Relaxed structures from a DFT study of an O vacancy near the interface of Al2O3 on Ga-terminated GaAs(001)

They can include metastable forms and reference structures, such as a clean host or a free molecule. Learned potentials proposed many of the starting structures, and made any amorphous part.

A periodic cell (Al56As48Ga56H2O94, charge +2), relaxed in r2SCAN:
256
Lattice="11.3358 0 0 0 11.3358 0 -0.0466 0.1965 31.2178" pbc="T T T"
Ga 8.57 8.66 0.191
Ga 8.39 2.581 0.323
O 1.618 4.021 0.281
Ga 2.605 8.761 0.333
Ga 0.176 11.181 0.307
Ga 5.25 0.489 0.485
Ga 2.838 2.932 1.055
As 6.794 7.267 1.245
As 9.749 4.369 1.315
As 1.217 7.147 1.515
As 4.341 4.644 1.732
As 4.098 10.088 1.71
As 9.859 10.069 1.691
As 6.918 1.534 1.845
As 1.293 1.332 1.898
Ga 8.247 5.843 2.771
Ga 11.17 2.966 2.979
Ga 5.632 8.615 2.955
Ga 2.681 5.838 3.052
Ga 11.236 8.58 3.06
Ga 8.443 0.073 3.179
Ga 5.655 3.126 3.218
Ga 2.737 0.034 3.294
As 9.745 7.142 4.35
As 1.269 4.375 4.416
As 4.135 7.277 4.426
As 4.172 1.599 4.507
As 9.801 1.597 4.491
As 7.083 4.518 4.511
As 6.96 10.005 4.487
As 1.285 9.945 4.575
Ga 11.189 5.787 5.848
Ga 11.227 0.127 5.905
Ga 5.587 0.15 5.92
Ga 2.697 2.978 5.904
Ga 8.415 3 5.936
Ga 5.537 5.861 5.878
Ga 8.404 8.574 5.871
Ga 2.756 8.598 5.963
As 1.312 1.531 7.321
As 7 1.565 7.324
As 4.151 4.398 7.283
As 9.834 4.388 7.335
As 1.297 7.176 7.304
As 6.974 7.212 7.327
As 9.815 10.02 7.284
As 4.162 10.058 7.326
Ga 8.424 0.113 8.718
Ga 11.231 2.946 8.748
Ga 5.556 2.974 8.734
Ga 2.738 5.788 8.729
Ga 11.249 8.627 8.736
Ga 2.737 0.113 8.757
Ga 8.392 5.784 8.75
Ga 5.581 8.646 8.755
As 4.167 1.529 10.145
As 1.337 4.356 10.121
As 9.819 7.21 10.139
As 7.023 10.052 10.145
As 9.826 1.508 10.164
As 6.986 4.361 10.176
As 4.148 7.222 10.151
As 1.333 10.025 10.188
Ga 2.72 2.926 11.54
Ga 11.267 5.788 11.517
Ga 5.615 0.124 11.562
Ga 11.258 0.118 11.615
Ga 8.38 2.891 11.595
Ga 5.575 5.817 11.575
Ga 2.761 8.614 11.641
Ga 8.423 8.628 11.577
As 4.132 4.348 12.911
As 9.879 4.328 12.895
As 1.351 1.544 13.026
As 1.313 7.146 13.008
As 6.978 7.261 13
As 9.855 10.003 13.022
As 4.242 10.063 13.005
As 6.97 1.49 13.075
Ga 8.462 5.76 14.219
Ga 2.861 0.171 14.411
Ga 5.466 2.969 14.395
Ga 11.254 2.991 14.423
Ga 2.737 5.679 14.386
Ga 11.308 8.618 14.456
Ga 5.591 8.665 14.534
Ga 8.413 11.347 14.469
As 6.987 4.439 15.585
As 9.859 1.496 15.789
As 4.088 7.137 15.757
As 9.831 7.07 15.758
As 1.593 9.96 15.771
As 1.356 4.314 15.945
As 4.097 1.643 15.979
As 7.093 9.982 16.071
Ga 8.167 2.842 16.896
Ga 0.205 0.177 16.958
Ga 5.666 5.857 17.055
Ga 5.745 0.357 17.24
Ga 0.121 5.987 17.249
Ga 8.287 8.067 17.331
Ga 2.767 8.355 17.449
Ga 2.357 2.689 17.593
O 6.927 1.747 17.904
O 6.682 7.269 17.892
O 0.994 7.621 17.875
H 4.99 4.894 18.092
O 1.251 1.244 18.183
O 11.107 10.433 18.407
O 8.612 3.656 18.47
O 4.236 8.369 18.673
O 4.702 11.136 18.687
O 11.183 5.067 18.848
O 9.559 8.01 18.795
Al 11.254 8.728 18.777
O 2.776 3.772 19.106
O 2.117 9.954 19.38
Al 7.479 2.41 19.52
Al 5.928 7.737 19.517
Al 1.052 11.339 19.57
Al 9.911 3.903 19.688
Al 3.765 9.633 19.846
Al 1.263 4.729 19.985
Al 5.21 0.569 20.131
Al 4.377 3.734 20.122
O 6.287 3.747 20.09
O 6.918 0.679 20.328
O 0.265 3.183 20.348
O 5.221 6.226 20.288
O 2.05 6.432 20.269
O 7.475 7.015 20.309
O 9.058 2.327 20.375
Al 9.029 7.692 20.532
O 6.091 9.303 20.509
O 0.006 8.512 20.581
O 4.372 2.032 20.71
Al 6.993 5.363 20.721
O 8.966 4.98 20.834
O 10.901 11.277 20.773
O 1.839 0.924 21.015
Al 3.657 6.557 21.047
O 8.809 9.379 21.052
O 3.779 8.363 21.241
Al 7.39 10.459 21.224
O 4.217 10.882 21.245
Al 0.775 7.063 21.34
Al 9.742 1.125 21.352
O 3.498 4.64 21.367
O 0.276 5.355 21.556
Al 10.454 9.777 21.573
Al 0.906 2.259 21.664
Al 3.375 1.075 21.852
O 9.85 7.194 22.142
O 8.605 0.217 22.249
Al 5.037 9.259 22.232
Al 9.951 5.33 22.333
O 6.715 5.214 22.494
O 10.796 1.831 22.623
O 2.176 2.794 22.81
O 6.495 10.31 22.867
O 3.634 6.488 23.001
O 1.171 7.659 22.978
Al 3.111 4.468 23.082
O 6.021 7.862 23.116
O 6.679 2.057 23.204
Al 7.255 3.75 23.332
O 9.052 3.852 23.262
O 10.819 9.648 23.317
Al 5.457 6.161 23.449
O 3.999 0.868 23.517
Al 7.651 0.32 23.739
Al 10.817 7.618 23.742
O 3.741 9.411 23.656
O 4.687 4.364 23.829
Al 2.754 7.884 23.767
Al 9.846 2.447 23.974
O 10.665 5.838 23.999
Al 7.117 8.84 24.159
O 1.507 0.701 24.265
Al 5.371 1.662 24.296
Al 0.401 10.68 24.477
Al 3.093 10.895 24.506
Al 1.531 2.586 24.588
O 2.039 4.444 24.552
O 8.257 10.178 24.592
O 8.762 1.393 24.841
O 8.575 7.775 24.896
O 11.139 3.095 24.974
O 6.924 4.08 25.014
O 1.771 9.747 25.13
O 6.426 0.479 25.225
O 5.528 6.253 25.242
Al 10.824 4.82 25.363
O 2.359 7.188 25.481
O 11.036 8.158 25.52
Al 9.503 9.36 25.491
O 4.789 2.624 25.644
Al 5.155 4.432 25.584
O 6.072 8.973 25.693
O 10.613 10.783 25.811
Al 2.227 5.457 25.972
O 3.976 11.375 26.019
O 9.302 5.153 26.307
Al 1.357 8.459 26.256
Al 7.835 1.025 26.413
O 2.038 2.312 26.36
Al 5.61 10.529 26.398
Al 7.74 4.238 26.488
Al 5.869 7.406 26.491
Al 3.706 1.727 26.632
Al 8.928 7.182 26.598
O 3.681 4.826 26.739
O 0.59 5.246 26.715
O 7.958 2.644 27.103
O 9.002 9.008 27.153
O 6.156 4.653 27.404
O 7.345 6.879 27.408
Al 10.543 11.033 27.546
O 6.647 11.462 27.64
O 4.576 7.16 27.678
O 9.066 0.593 27.842
Al 0.87 2.3 27.752
O 2.125 8.93 27.866
O 0.709 0.555 28.007
O 10.684 3.189 28.021
O 9.997 6.926 28.005
O 4.84 9.782 27.955
Al 10.501 5.203 28.094
Al 4.531 5.411 28.216
O 4.347 1.691 28.258
Al 9.031 2.698 28.5
Al 3.768 8.484 28.494
O 11.074 9.694 28.548
Al 7.18 5.577 28.646
O 8.64 4.566 28.768
Al 9.7 8.578 28.821
Al 4.886 11.336 28.775
Al 1.434 10.361 28.926
O 1.91 2.883 29.072
Al 7.722 11.398 29.208
O 3.053 11.257 29.311
O 3.302 5.338 29.503
O 0.233 5.42 29.539
Al 3.128 1.7 29.565
O 5.789 5.752 29.636
O 8.437 9.813 29.722
O 8.351 1.842 29.915
Al 1.76 4.546 29.858
O 6.047 11.465 30.102
O 3.695 8.045 30.244
H 10.899 0.842 30.313
O 9.761 7.713 30.479
O 1.265 10.044 30.702
Ga 4.543 6.326 30.907
O 3.914 1.984 31.081
Ga 10.887 6.294 31.116

A periodic cell (Al56As48Ga56H2O94, charge +1, net moment 1 μB), relaxed in r2SCAN:
256
Lattice="11.3358 0 0 0 11.3358 0 -0.0466 0.1965 31.2178" pbc="T T T"
Ga 8.575 8.662 0.166
O 1.65 4.061 0.27
Ga 2.575 8.768 0.332
Ga 0.157 11.213 0.286
Ga 5.262 0.5 0.513
Ga 2.848 2.951 1.042
As 9.63 4.319 1.286
As 6.823 7.287 1.286
As 1.189 7.142 1.5
As 4.082 10.094 1.71
As 9.855 10.092 1.674
As 6.965 1.595 1.783
As 4.332 4.679 1.752
As 1.273 1.373 1.887
Ga 8.308 5.866 2.74
Ga 11.115 3.06 2.885
Ga 2.657 5.872 3.05
Ga 5.654 8.645 2.951
Ga 11.229 8.598 3.034
Ga 8.434 0.137 3.115
Ga 5.682 3.103 3.178
Ga 2.721 0.064 3.271
As 1.252 4.388 4.404
As 9.751 7.173 4.365
As 4.136 7.303 4.423
As 4.162 1.627 4.498
As 9.811 1.638 4.455
As 7.079 4.542 4.483
As 6.974 10.061 4.474
As 1.276 9.971 4.564
Ga 11.193 5.815 5.837
Ga 5.585 0.182 5.902
Ga 11.211 0.166 5.875
Ga 2.685 3.008 5.884
Ga 8.408 3.029 5.898
Ga 5.539 5.872 5.856
Ga 2.753 8.627 5.948
Ga 8.401 8.612 5.854
As 1.308 1.552 7.312
As 7.003 1.593 7.314
As 4.15 4.417 7.277
As 9.83 4.407 7.324
As 1.301 7.201 7.305
As 6.974 7.234 7.313
As 4.163 10.085 7.32
As 9.815 10.051 7.28
Ga 8.42 0.14 8.712
Ga 5.556 2.996 8.728
Ga 11.226 2.967 8.74
Ga 2.741 5.811 8.725
Ga 8.389 5.805 8.742
Ga 5.576 8.663 8.745
Ga 11.242 8.651 8.731
Ga 2.734 0.14 8.752
As 4.171 1.55 10.149
As 1.337 4.374 10.116
As 9.816 7.227 10.141
As 7.021 10.067 10.137
As 9.829 1.524 10.166
As 6.987 4.378 10.177
As 4.15 7.239 10.156
As 1.334 10.043 10.186
Ga 2.723 2.955 11.55
Ga 11.268 5.804 11.522
Ga 5.611 0.131 11.569
Ga 11.26 0.132 11.625
Ga 8.381 2.906 11.604
Ga 5.577 5.834 11.589
Ga 8.411 8.645 11.583
Ga 2.752 8.628 11.652
As 9.882 4.342 12.9
As 4.13 4.377 12.931
As 1.359 1.561 13.026
As 1.312 7.154 13.021
As 6.97 7.281 13.016
As 9.858 10.005 13.027
As 4.241 10.064 13.013
As 6.979 1.488 13.077
Ga 8.473 5.786 14.234
Ga 2.864 0.179 14.425
Ga 5.471 2.971 14.393
Ga 11.262 3.006 14.433
Ga 2.757 5.729 14.44
Ga 11.293 8.612 14.485
Ga 8.418 11.338 14.49
Ga 5.539 8.64 14.58
As 6.986 4.456 15.564
As 9.867 1.503 15.793
As 9.837 7.054 15.812
As 1.577 9.971 15.766
As 1.359 4.319 15.95
As 4.007 7.213 15.877
As 4.116 1.649 15.978
As 7.082 9.963 16.079
Ga 8.21 2.902 16.893
Ga 0.219 0.192 16.978
Ga 5.621 5.833 17.04
Ga 5.806 0.396 17.234
Ga 0.165 5.975 17.327
Ga 8.217 8.019 17.35
Ga 2.387 2.712 17.607
Ga 2.655 8.575 17.708
O 6.989 1.779 17.885
O 0.912 7.674 17.904
H 5.02 4.775 18.027
O 6.678 7.155 17.954
O 1.298 1.225 18.186
O 11.179 10.398 18.427
O 8.706 3.69 18.46
O 4.323 8.369 18.661
O 4.792 11.217 18.704
Al 11.113 8.692 18.82
O 11.261 5.076 18.926
O 9.439 7.992 18.865
O 2.846 3.864 19.005
O 2.331 9.958 19.221
Al 7.552 2.41 19.507
Al 5.838 7.593 19.554
Al 1.132 11.275 19.56
Al 10.038 3.857 19.679
Al 4.032 9.722 19.812
Al 5.218 0.763 20.131
O 6.396 3.756 20.091
Al 4.405 4.012 20.097
Al 1.396 4.735 20.124
O 4.946 6.038 20.231
O 6.934 0.729 20.323
O 9.149 2.279 20.301
O 0.358 3.15 20.338
O 1.905 6.576 20.288
O 7.364 6.883 20.412
O 6.084 9.277 20.453
Al 8.906 7.66 20.593
O 0 8.575 20.596
O 4.367 2.206 20.723
Al 7.247 5.173 20.828
O 10.916 11.256 20.781
O 9.062 4.882 20.878
O 1.879 0.861 21
Al 3.489 6.664 21.051
O 8.757 9.337 21.13
O 3.844 8.418 21.189
Al 7.35 10.472 21.213
O 4.293 10.988 21.209
O 3.109 4.629 21.281
Al 9.755 1.104 21.356
Al 0.598 7.051 21.421
Al 10.425 9.778 21.607
Al 0.919 2.189 21.658
O 0.338 5.264 21.659
Al 3.398 1.16 21.858
O 9.92 7.106 22.061
O 8.588 0.215 22.231
Al 5.037 9.245 22.271
Al 10.021 5.233 22.406
O 10.791 1.832 22.615
O 6.777 5.178 22.55
O 2.199 2.697 22.815
O 3.574 6.507 22.93
O 6.49 10.294 22.856
Al 3.017 4.441 23.033
O 1.089 7.653 23.035
O 6.049 7.834 23.073
O 6.703 2.086 23.286
O 9.05 3.834 23.339
O 10.79 9.65 23.339
Al 5.408 6.144 23.36
O 4.014 0.815 23.5
Al 7.261 3.772 23.544
O 4.656 4.322 23.649
O 3.736 9.368 23.635
Al 7.687 0.309 23.765
Al 10.686 7.589 23.85
Al 2.683 7.868 23.811
Al 9.87 2.425 24.01
O 10.682 5.793 24.037
Al 7.162 8.822 24.109
O 1.522 0.642 24.277
Al 5.372 1.587 24.298
Al 0.417 10.619 24.496
Al 3.109 10.855 24.5
Al 1.567 2.522 24.609
O 2.074 4.396 24.561
O 8.269 10.15 24.579
O 8.805 7.771 24.697
O 8.789 1.355 24.836
O 11.193 3.049 24.968
O 5.26 6.236 25.125
O 1.797 9.678 25.121
O 6.447 0.451 25.231
O 6.84 4.197 25.192
Al 5.029 4.4 25.441
Al 10.894 4.769 25.41
O 2.363 7.152 25.5
Al 9.507 9.35 25.52
O 4.715 2.603 25.557
O 11.061 8.142 25.595
O 6.124 8.91 25.654
O 10.629 10.75 25.824
Al 2.267 5.423 25.997
O 4.016 11.334 25.997
O 9.425 5.109 26.338
Al 1.368 8.419 26.296
Al 7.822 1.107 26.419
O 2.061 2.262 26.367
Al 5.866 7.289 26.367
Al 5.668 10.471 26.411
Al 8.972 7.065 26.52
Al 3.727 1.682 26.628
O 3.735 4.797 26.735
O 0.67 5.193 26.745
Al 7.644 4.531 26.768
O 7.347 6.462 26.826
O 7.966 2.737 27.029
O 8.884 8.877 27.103
Al 10.573 11.066 27.545
O 4.633 7.146 27.641
O 6.659 11.463 27.646
O 9.093 0.625 27.755
Al 0.897 2.282 27.762
O 6.092 4.424 27.834
O 2.147 8.905 27.88
O 4.862 9.76 27.944
O 0.752 0.529 28.013
O 10.708 3.125 28.001
O 9.967 6.897 28.006
Al 10.415 5.155 28.105
Al 4.609 5.414 28.24
O 4.352 1.649 28.251
Al 9.047 2.594 28.423
Al 3.808 8.448 28.482
O 11.045 9.667 28.489
O 8.651 4.49 28.707
Al 9.659 8.533 28.782
Al 4.893 11.304 28.782
Al 1.434 10.327 28.925
O 1.927 2.865 29.082
Al 7.713 11.423 29.239
O 3.062 11.225 29.327
Al 6.973 4.693 29.418
O 3.272 5.348 29.457
O 0.173 5.373 29.548
Al 3.14 1.675 29.567
O 5.751 5.916 29.729
O 8.434 9.811 29.692
O 8.321 1.749 29.835
Al 1.729 4.544 29.829
O 6.023 11.429 30.126
O 3.657 8.042 30.242
H 10.897 0.85 30.276
O 9.768 7.721 30.479
O 1.233 10.042 30.697
Ga 4.391 6.299 30.89
O 3.913 1.986 31.086
Ga 10.8 6.233 31.136
Ga 7.712 3.133 31.167

A periodic cell (Al56As48Ga56H2O94, charge -2), relaxed in r2SCAN:
256
Lattice="11.3358 0 0 0 11.3358 0 -0.0466 0.1965 31.2178" pbc="T T T"
Ga 4.695 6.499 0.078
O 1.806 4.119 0.23
Ga 8.628 8.673 0.224
Ga 2.589 8.761 0.286
Ga 0.168 11.262 0.341
Ga 5.255 0.474 0.541
Ga 2.963 3.004 1.041
As 9.665 4.269 1.333
As 6.977 7.237 1.404
As 1.262 7.111 1.505
As 4.085 10.057 1.74
As 9.91 10.081 1.732
As 6.975 1.544 1.823
As 1.369 1.408 1.893
As 4.561 4.51 1.88
Ga 8.402 5.791 2.839
Ga 11.178 3.02 2.922
Ga 2.796 5.757 2.986
Ga 11.275 8.52 3.043
Ga 5.677 8.61 2.967
Ga 8.454 0.1 3.137
Ga 2.756 0.042 3.296
Ga 5.631 2.945 3.323
As 1.324 4.363 4.429
As 9.822 7.12 4.446
As 4.181 7.241 4.437
As 9.852 1.593 4.488
As 7.12 4.428 4.534
As 7.014 10.007 4.515
As 1.308 9.927 4.575
As 4.192 1.483 4.657
Ga 11.251 0.114 5.886
Ga 2.718 2.957 5.916
Ga 8.472 2.986 5.941
Ga 5.598 5.808 5.853
Ga 11.274 5.765 5.876
Ga 2.799 8.58 5.94
Ga 8.445 8.559 5.88
Ga 5.632 0.069 5.991
As 4.189 4.378 7.307
As 1.359 7.168 7.345
As 7.009 7.181 7.345
As 9.851 10.011 7.314
As 1.334 1.505 7.353
As 7.051 1.542 7.357
As 9.891 4.363 7.372
As 4.195 9.995 7.39
Ga 8.462 0.098 8.735
Ga 5.595 2.952 8.735
Ga 2.792 5.774 8.743
Ga 8.434 5.76 8.749
Ga 11.284 8.613 8.74
Ga 2.769 0.091 8.764
Ga 11.266 2.92 8.77
Ga 5.612 8.586 8.782
As 1.374 4.344 10.143
As 4.2 1.513 10.17
As 9.858 1.488 10.206
As 7.018 4.344 10.2
As 4.181 7.192 10.213
As 9.847 7.196 10.163
As 1.362 10.01 10.218
As 7.051 10.028 10.163
Ga 11.3 5.775 11.524
Ga 5.64 0.094 11.571
Ga 11.291 0.101 11.636
Ga 2.758 2.923 11.551
Ga 8.406 2.875 11.607
Ga 5.614 5.791 11.604
Ga 8.443 8.614 11.589
Ga 2.778 8.598 11.664
As 4.153 4.348 12.947
As 9.901 4.322 12.911
As 1.385 1.541 13.043
As 1.329 7.131 13.043
As 6.994 7.261 13.035
As 4.263 10.044 13.035
As 9.88 9.982 13.047
As 6.996 1.463 13.092
Ga 8.495 5.769 14.228
Ga 2.891 0.172 14.422
Ga 5.495 2.95 14.39
Ga 11.281 2.988 14.423
Ga 2.78 5.704 14.431
Ga 11.312 8.593 14.486
Ga 8.436 11.32 14.485
Ga 5.554 8.613 14.582
As 7.002 4.446 15.565
As 9.878 1.495 15.794
As 9.839 7.047 15.819
As 1.591 9.975 15.77
As 4.011 7.186 15.887
As 4.126 1.653 15.986
As 1.363 4.316 15.951
As 7.092 9.958 16.084
Ga 8.231 2.901 16.881
Ga 0.23 0.194 16.966
Ga 5.629 5.813 17.035
Ga 5.82 0.404 17.214
Ga 0.169 5.978 17.313
Ga 8.213 8.02 17.341
Ga 2.386 2.728 17.601
Ga 2.661 8.58 17.666
O 6.999 1.79 17.879
O 0.917 7.678 17.898
H 5.043 4.744 18.031
O 6.675 7.15 17.95
O 1.294 1.24 18.186
O 8.715 3.705 18.446
O 11.175 10.405 18.419
O 4.327 8.402 18.632
O 4.795 11.235 18.681
Al 11.116 8.697 18.805
O 11.262 5.09 18.921
O 9.439 7.997 18.858
O 2.831 3.895 19.001
O 2.326 9.984 19.217
Al 7.553 2.437 19.495
Al 5.825 7.617 19.537
Al 1.127 11.294 19.553
Al 10.04 3.877 19.671
Al 4.03 9.752 19.783
Al 5.216 0.793 20.1
O 6.402 3.784 20.081
Al 4.398 4.057 20.079
Al 1.394 4.756 20.122
O 4.922 6.057 20.206
O 6.928 0.761 20.306
O 9.148 2.303 20.293
O 0.355 3.169 20.338
O 1.895 6.6 20.285
O 7.349 6.904 20.403
O 6.093 9.308 20.42
Al 8.889 7.683 20.58
O -0.005 8.593 20.581
O 4.361 2.238 20.68
Al 7.25 5.194 20.825
O 10.909 11.284 20.761
O 9.06 4.907 20.859
O 1.87 0.89 20.996
Al 3.478 6.693 21.05
O 8.751 9.366 21.099
O 3.861 8.443 21.151
Al 7.345 10.503 21.196
O 4.289 11.021 21.172
O 3.101 4.658 21.282
Al 9.753 1.131 21.35
Al 0.584 7.07 21.413
O 0.32 5.286 21.647
Al 10.418 9.802 21.577
Al 0.917 2.218 21.666
Al 3.402 1.194 21.824
O 9.899 7.127 22.045
O 8.575 0.245 22.21
Al 5.043 9.27 22.25
Al 10.005 5.249 22.4
O 6.778 5.212 22.54
O 10.784 1.855 22.609
O 2.188 2.74 22.814
O 6.484 10.331 22.828
O 3.559 6.561 22.918
Al 3.008 4.484 23.045
O 1.061 7.671 23.019
O 6.057 7.871 23.034
O 6.682 2.128 23.272
O 9.032 3.851 23.309
Al 5.403 6.187 23.346
O 10.775 9.69 23.298
O 4.011 0.854 23.451
Al 7.243 3.807 23.551
O 4.656 4.378 23.633
O 3.748 9.405 23.59
Al 7.674 0.341 23.752
Al 10.645 7.601 23.831
Al 2.651 7.931 23.812
Al 9.862 2.461 24.002
O 10.648 5.808 24.027
Al 7.157 8.846 24.106
O 1.51 0.679 24.27
Al 5.354 1.615 24.295
Al 0.402 10.654 24.451
Al 3.103 10.893 24.451
Al 1.559 2.577 24.625
O 2.06 4.437 24.564
O 8.271 10.18 24.554
O 8.776 7.798 24.675
O 8.793 1.375 24.808
O 11.176 3.093 24.955
O 1.782 9.653 24.974
O 5.294 6.298 25.092
O 6.443 0.49 25.199
O 6.838 4.239 25.195
Al 5.034 4.451 25.439
Al 10.871 4.81 25.43
O 4.69 2.642 25.534
O 2.341 7.177 25.479
Al 9.488 9.368 25.518
O 11.022 8.149 25.558
O 6.123 8.961 25.632
O 10.652 10.734 25.812
O 4.002 11.397 25.92
Al 2.26 5.453 26.041
Al 1.323 8.451 26.22
O 9.395 5.145 26.343
Al 7.855 1.12 26.416
O 2.037 2.299 26.375
Al 5.868 7.336 26.357
Al 5.684 10.543 26.402
Al 8.958 7.082 26.537
Al 3.711 1.715 26.622
O 3.771 4.852 26.658
O 0.645 5.23 26.738
Al 7.604 4.56 26.817
O 7.333 6.503 26.834
O 7.92 2.759 27.012
O 8.88 8.894 27.097
Al 10.586 11.087 27.537
O 4.64 7.231 27.609
O 6.794 11.423 27.579
O 9.183 0.737 27.69
O 2.058 9.024 27.729
Al 0.859 2.309 27.785
O 6.033 4.489 27.838
O 4.791 9.861 27.828
O 0.734 0.556 28.015
O 10.664 3.168 28.003
O 9.936 6.915 28.028
O 4.329 1.611 28.242
Al 10.339 5.157 28.16
Al 4.513 5.514 28.284
Al 3.71 8.534 28.32
Al 9.007 2.569 28.408
O 10.998 9.702 28.524
O 8.565 4.503 28.697
Al 9.636 8.552 28.813
Al 4.681 11.236 28.881
O 2.949 5.521 29.038
Al 1.394 10.331 28.978
O 1.883 2.896 29.091
Al 7.615 11.396 29.257
O 2.936 11.321 29.365
Al 6.862 4.7 29.451
Al 3.115 1.756 29.574
O 0.057 5.334 29.617
O 8.399 9.808 29.716
O 8.239 1.722 29.803
Al 1.701 4.633 29.785
O 5.578 5.846 29.816
O 3.512 8.64 29.995
O 5.941 11.377 30.096
H 10.851 0.936 30.375
O 9.78 7.734 30.504
O 1.157 10.078 30.749
O 3.962 1.989 31.064
Ga 7.679 3.132 31.202
Ga 10.802 6.24 31.205
